Compound  Space group  System  Functional  CBM depth below vacuum [eV]
Pb2HgS3(010) surface  C2/m  14.8 Å thick layer  DFT-HSE06  3.98